Calculated properties

compound; space group; system; functional; remark; highest zone-center phonon [cm⁻¹]
orthorhombic sodium zirconate (Na2ZrO3); Cmmm, No. 65; -; LDA; without LO-TO splitting; 595
tetragonal Ag3RbS2; P-4m2, No. 115; at 0.5 GPa; r2SCAN; without LO-TO splitting; 243
Cs2YbCl4; I4/mmm; +1.5% biaxial strain in the (001) plane; PBEsol; without LO-TO splitting; 227
hexagonal zinc diphosphide (ZnP2); P63/mmc, No. 194; on the lattice of HgP2; PBEsol; without LO-TO splitting; 503
rhombohedral CdPb2Se4Sn; R3m, No. 160; +1.6% uniaxial strain along [0001], other dimensions held; r2SCAN; without LO-TO splitting; 158
Ga4PAsSb2; Pmm2; -1.5% uniaxial strain along [010]; vdW-DF3-opt2; without LO-TO splitting; 318
tetragonal BiCa2K2Sb; P4mm, No. 99; -; r2SCAN; without LO-TO splitting; 199
orthorhombic HgSe3Zn2; I212121, No. 24; -; r2SCAN; without LO-TO splitting; 217
orthorhombic ordered Sn0.5Ge0.5O2; Cmmm, No. 65; -; HSE06; without LO-TO splitting; 821
HfPt2Ag; I4/mmm; -; HSE06; without LO-TO splitting; 175
monoclinic AgAl2IS3; Cm, No. 8; -; MACE-MPA-0+D3(BJ) (machine-learned potential); without LO-TO splitting; 454
hcp silver; P63/mmc, No. 194; +2.25% shear strain between [11-20] and [0001]; PET-OMAD-S (machine-learned potential); without LO-TO splitting; 170
monoclinic HfSi2Ta2Zr; Cm, No. 8; -; PET-MAD-S 1.6 (machine-learned potential); without LO-TO splitting; 378
L10 NiPd; P4/mmm, No. 123; -; PBEsol; without LO-TO splitting; 257
CsAgF2; R-3m; -; PBEsol; without LO-TO splitting; 484
orthorhombic CuSbTe; Pnma, No. 62; -; PBEsol; without LO-TO splitting; 201